First-principles data

NaIrF6 [R-3], +1.5% uniaxial strain along [1-100] | DFT-r2SCAN (remark: doubtful: the cells may be in different spin or electronic states, so their differences needn't come from the stated change; without LO-TO splitting) | highest zone-center phonon: 670 cm-1
PtPb₂ [Fm-3m, cubic] | HSE12s+SOC (remark: without LO-TO splitting) | highest zone-center phonon: 103 cm-1
LiTaIrAl [F-43m], at 8 GPa | DFT-r2SCAN (remark: without LO-TO splitting) | highest zone-center phonon: 479 cm-1
CsMg₄P₂As [P4/mmm, tetragonal] | PBEsol+D3(BJ) (remark: without LO-TO splitting) | highest zone-center phonon: 362 cm-1
GaVO₄ [I-4, tetragonal], under 6 GPa | DFT-r2SCAN (remark: without LO-TO splitting) | highest zone-center phonon: 901 cm-1
BaAgF₆ [R-3m, rhombohedral] | DFT-HSE06 (remark: without LO-TO splitting) | highest zone-center phonon: 517 cm-1
Hf₄Al [I4/m, tetragonal] | SevenNet-0 (machine-learned potential) (remark: without LO-TO splitting) | highest zone-center phonon: 223 cm-1
Mn₃PtN antiperovskite | DFT-PBEsol (remark: not the ground state; without LO-TO splitting) | highest zone-center phonon: 556 cm-1